Within r²SCAN+rVV10, perovskite SrTiO₃ with 4 Sr replaced by Ba in a supercell of 8 formula units (one quasi-random cell, (110) film at 0% biaxial strain, space group Cc) (remark: not checked against measurements; for one orientation of the dopants) is found to have an effective coordination number of Ba of 11.9, a largest displacement of Ba from its ideal site of 0.07 Å, a mean bond length of Ti of 1.955 Å, a shortest bond of Ti of 1.878 Å, an effective coordination number of Ti of 5.6 and a largest displacement of Ti from its ideal site of 0.15 Å.